gas-phase ion-pair formation e⁻ + tBuBr → tBu⁺ + Br⁻ + e⁻, parent molecule: tert-butyl bromide by r2SCAN-D4//ωB97X-D3(BJ) (remark: not checked against measurements) -> thermochemical threshold Eth(0 K) 6.22 eV